Simulation summary

Task: estimate the DFT-r2SCAN result for ZrLiRbS<sub>3</sub> [#63].
Answer: electron effective mass 0.61 m_e

Task: estimate the DFT-r2SCAN result for Al<sub>2</sub>InAg<sub>4</sub> [#156].
Answer: unscreened free-electron (Drude) plasma energy 6.46 eV, lowest principal unscreened plasma frequency 5.77 eV, lowest volume plasmon energy E<sub>p</sub> 10.07 eV, −Re(ε)/Im(ε) at a wavelength of 633 nm 0.76, α<sub>s</sub> (opaque sample) 22 % and daylight transmission at 10 nm thickness 16 %

Task: estimate the r²SCAN+rVV10 shifted to the HSE06 gap result for AgTeSe [#1].
Answer: refractive index at 589 nm in a direction 26° from the a axis 3.32, refractive index n at 21° from [010] (λ = 589 nm) 3.74 and n(589 nm) at 49° from c 4.96

Q: What does r²SCAN+rVV10 give for C<sub>24</sub>H<sub>26</sub>Cd<sub>2</sub>N<sub>4</sub>O<sub>10</sub> [#2]?
A: The theoretical direct band gap is 3.82 eV.

Task: estimate the DFT-r2SCAN result for Pd9AuBi2 [P4/mmm].
Answer: elastic modulus c<sub>11</sub> 185 GPa, elastic modulus c<sub>12</sub> 137 GPa, elastic modulus c<sub>13</sub> 135 GPa, elastic modulus c<sub>33</sub> 182 GPa, elastic modulus c<sub>44</sub> 57.9 GPa and elastic modulus c<sub>66</sub> 53.9 GPa

Task: estimate the DFT-r2SCAN result for SnZrRh<sub>2</sub> [#59].
Answer: bulk resistivity times mean free path along the axis where the product is largest 55.1 ×10⁻¹⁶ Ω m²

Task: estimate the DFT-r2SCAN result for SrRhCu2Ga4 [R-3m].
Answer: interband part of Im ε(ω) at a photon energy of 0.5 eV 39, interband part of Im ε(ω) at a photon energy of 0.75 eV 30, interband part of Im ε(ω) at a photon energy of 1 eV 21, interband part of Im ε(ω) at a photon energy of 1.25 eV 15, interband part of Im ε(ω) at a photon energy of 1.5 eV 21 and interband part of Im ε(ω) at a photon energy of 2 eV 13

Task: estimate the DFT-r2SCAN result for Rh<sub>6</sub>NbZr [#194].
Answer: σ<sub>abs</sub>/V for a small spherical nanoparticle in water at λ = 400–700 nm 7.8 μm²/μm³ and σ<sub>abs</sub>/V for a small spherical nanoparticle in water at λ = 700–1350 nm 4.2 μm²/μm³

Task: estimate the DFT-r2SCAN result for calcium peroxide (CaO<sub>2</sub>) [#15].
Answer: incompressibility 103 GPa

Q: What does DFT-r2SCAN give for Cs2Pb2(CO3)3 [I213]?
A: The number of electrons in occupied 2p states per C atom is 1.4, the band center ε_2p − E<sub>VBM</sub> of occupied C states is -6.28 eV, the number of electrons in occupied 2p states per O atom is 4.8 and the band center ε_2p − E<sub>VBM</sub> of occupied O states is -3.44 eV.

Task: estimate the DFT-r2SCAN result for Tl<sub>2</sub>KPO<sub>4</sub> [#31].
Answer: r²SCAN energy gap without spin-orbit interaction 1.66 eV

Task: estimate the DFT-HSE06 result for BiY<sub>2</sub>CaO<sub>6</sub> [#146].
Answer: largest absolute integrated magnetization in any O atomic sphere 0.18 Bohr magnetons and largest absolute integrated magnetization in any Bi atomic sphere 0.12 Bohr magnetons

Task: estimate the r²SCAN+rVV10 result for GaAuLa<sub>2</sub>Se<sub>5</sub> [#36].
Answer: shear modulus G 20.8 GPa, Young modulus 55.6 GPa, Poisson ratio (ν) 0.34, D<sub>calc</sub> 6.90 g/cm³, K 52.7 GPa and A<sub>U</sub> 1.0

Task: estimate the DFT-r2SCAN result for Ti2MoAl [Fm-3m].
Answer: free-carrier plasma frequency 3.55 eV, root-mean-square Fermi velocity 3.13 ×10⁵ m/s and interconnect figure of merit ρλ 13.0 ×10⁻¹⁶ Ω m²

Q: What does DFT-r2SCAN give for TaTiSi<sub>2</sub>As<sub>2</sub> [#99]?
A: The interband part of Im ε(ω) at a photon energy of 0.5 eV is 20, the interband part of Im ε(ω) at a photon energy of 0.75 eV is 17, the interband part of Im ε(ω) at a photon energy of 1 eV is 18, the interband part of Im ε(ω) at a photon energy of 1.25 eV is 17, the interband part of Im ε(ω) at a photon energy of 1.5 eV is 13 and the interband part of Im ε(ω) at a photon energy of 2 eV is 17.

Task: estimate the DFT-r2SCAN result for Ru<sub>3</sub>Nb<sub>2</sub>Zr [#65].
Answer: unscreened free-electron (Drude) plasma energy 4.96 eV, lowest principal unscreened plasma frequency 3.78 eV, lowest volume plasmon energy E<sub>p</sub> 11.36 eV, α<sub>s</sub> (opaque sample) 40 %, daylight transmission at 10 nm thickness 15 % and hyperbolic window width 0.00 eV